DFT results

* Ga3AuSc2 (space group P3m1): hybrid DFT (HSE06) (remark: doubtful: it includes the strain energy of another functional's geometry) formation energy per atom -0.73 eV/atom
* Au7Ru (space group I4/mmm): DFT (r2SCAN) (remark: doubtful: it includes the strain energy of another functional's geometry) formation energy per atom 0.21 eV/atom
* Ru3Nb2Y (space group P4/mmm): MACE-MPA-0 (machine-learned potential) formation energy per atom -0.30 eV/atom
* SnLi8 (space group I4/mmm): DFT (r2SCAN) formation energy per atom -0.18 eV/atom
* Mg2ZnSb2 (space group Ibam): PET-OMat-S (machine-learned potential) formation energy per atom -0.22 eV/atom
* Co4WV3Ge4 (space group Pm): hybrid DFT (HSE06) formation energy per atom -0.07 eV/atom
* BaRhRuSn2 (space group P4/nmm): SevenNet-l3i5 (machine-learned potential) formation energy per atom -0.39 eV/atom
* SnNiAu2 (space group P4/mmm): hybrid DFT (HSE06) formation energy per atom 0.08 eV/atom